zirconium cobalt nickel germanide (ZrCo<sub>3</sub>Ni<sub>3</sub>Ge<sub>6</sub>) [P31m], V<sub>Ni</sub><sup>0</sup> center, 39-atom cell, from the pure elements / LDA (remark: doubtful: it includes the strain energy of another functional's geometry) / formation energy: 1.11 eV
TiTaWRu [P4mm], (110) surface, 8.9 Å film / mTASK / density of states within about 0.2 eV of the Fermi level: 0.692 states/eV per atom
Ag<sub>3</sub>Cu<sub>7</sub> intermetallic [P4/mmm], (110) facet, 4.0 Å film / r2SCAN+rVV10 (remark: doubtful) / density of states within about 0.2 eV of the Fermi level: 0.262 states/eV per atom
(10-10) Zr<sub>3</sub>C<sub>2</sub>N surface [P-3m1], 11.4 Å film / r2SCAN / work function: 4.11 eV
titanium tantalum carbide (TiTaC) [P3m1], Ti<sub>Ta</sub><sup>0</sup> center, 27-atom cell / PBEsol / density of states within about 0.4 eV of the Fermi level: 0.763 states/eV per atom
Sc<sub>10</sub>Ge<sub>3</sub>Te<sub>3</sub> [P-62m], Ge<sub>Te</sub><sup>0</sup> center, 32-atom cell, from the pure elements / rev-vdW-DF2 (remark: doubtful: it includes the strain energy of another functional's geometry) / formation energy: -0.12 eV
Ga<sub>3</sub>Al<sub>3</sub>N<sub>5</sub>P [Pm], V<sub>N</sub><sup>0</sup> center (site 1 of 5), 24-atom cell, from the pure elements / BEEF-vdW / formation energy: 3.88 eV
CrCo<sub>8</sub> intermetallic [I4/mmm] / MACE-MPA-0 (machine-learned potential) / bulk modulus: 206 GPa
BaGa2Ge2 [Cmcm], (100) surface, 8.8 Å film / r2SCAN / surface energy: 0.70 J/m²
GaAl<sub>6</sub>PAs<sub>6</sub> [R3m], P<sub>i</sub><sup>0</sup> center, 42-atom cell / PBEsol+D3(BJ) (remark: doubtful: the moment doesn't fit the electron count, so bands are partly filled on this k-mesh) / net spin moment of the cell: 0.625 μB / largest spin moment on one atom: 0.258 μB
selenium disulfide [P1], I<sub>S</sub> center (site 1 of 4), 6.25% I / r2SCAN+D3(BJ) / net spin moment of the cell: 1 μB / largest spin moment on one atom: 0.325 μB
ScZrS [P4/nmm], Sb substituting for Sc, 1 in 8 / r2SCAN / density of states within about 0.4 eV of the Fermi level: 0.624 states/eV per atom
Ca<sub>8</sub>Sb<sub>5</sub>Te [I-4], V<sub>Sb</sub><sup>0</sup> center (site 1 of 2), 28-atom cell, from the pure elements / r2SCAN / formation energy: 1.65 eV
La<sub>8</sub>Ag<sub>2</sub>Al intermetallic [C2/m], (110) facet, 14.8 Å film / HSE06 / work function: 2.72 eV
ordered Ge<sub>0.1875</sub>Si<sub>0.8125</sub> [Pmm2], Bi<sub>Ge</sub> center (site 3 of 3), 16.7% Bi / r2SCAN / theoretical widest gap near the Fermi level: 0.370 eV / theoretical gap between filled and empty levels: 0.000 eV
Ba2AuCu [Amm2], (110) surface, 9.7 Å film / PBEsol / surface energy: 0.51 J/m²
(110) ordered IrIn<sub>0.2</sub>Ga<sub>0.8</sub> surface [P4/mmm], 8.5 Å film / r2SCAN+D3(BJ) / surface energy: 1.96 J/m²
In4AlP4Sb [Imm2] / PET-OMat-S (machine-learned potential) / formation energy: -0.24 eV per atom
SrRhNiGa<sub>2</sub> intermetallic [I-4m2] / OFR2 / density of states within about 0.2 eV of the Fermi level: 0.403 states/eV per atom
AgNCO [P2<sub>1</sub>/m], two-dimensional (2D) nanosheet, 2 layers / HISS / electron effective mass: 0.93 electron masses
SrPSe3 [P21/c], Bi substituting for Se (site 2 of 3), 1 in 24 / MGGAC / net spin moment of the cell: 1.005 μB / largest spin moment on one atom: 0.362 μB
Sr3MgIn [Cmcm], (001) surface, 11.5 Å film / PBEsol / work function: 2.89 eV
InAlPSb [Cc] / PBEsol+D3(BJ) / electron effective mass: 0.08 electron masses
AuCu<sub>5</sub>Zn<sub>2</sub> intermetallic [Pbam], V<sub>Cu</sub><sup>0</sup> center (site 2 of 3), 32-atom cell, from the pure elements / r2SCAN+SOC / formation energy: 0.81 eV
FeAl<sub>5</sub> intermetallic [I4/mcm], Hg<sub>Al</sub> center (2-fold site), 1 in 40 / vdW-DF2 (remark: doubtful: it includes the strain energy of another functional's geometry) / substitution energy: 1.30 eV
(010) ordered GeSe<sub>0.5</sub>Te<sub>0.5</sub> surface [Cm], 4.0 Å film / vdW-DF3-opt2 / ionization energy: 5.13 eV
CaNi<sub>2</sub>In<sub>2</sub> intermetallic [C2/m], (110) facet, 11.1 Å film / MS-PBEl / work function: 3.99 eV
(100) CaNiAsN surface [P4/nmm], 3.7 Å film / r2SCAN / ionization energy: 3.29 eV
lanthanum platinum germanide (La<sub>2</sub>Pt<sub>2</sub>Ge<sub>3</sub>) [P2<sub>1</sub>/m], Y<sub>La</sub> center (9-fold site), 1 in 8 / HSE06 / substitution energy: 0.50 eV
ordered WAl<sub>0.5</sub>In<sub>0.5</sub>O<sub>4</sub> [P-3m1] / r2SCAN / formation energy: -1.89 eV per atom
Na<sub>3</sub>NbS<sub>2</sub>Se<sub>2</sub> [Fmm2], V<sub>Nb</sub><sup>0</sup> center, 32-atom cell, from the pure elements / HSE06 / formation energy: 4.69 eV
Ni<sub>3</sub>Al<sub>8</sub> intermetallic [C2/m], V<sub>Ni</sub><sup>0</sup> center (next to 11 Al and 1 Ni), 33-atom cell / MVS / density of states within about 0.4 eV of the Fermi level: 0.446 states/eV per atom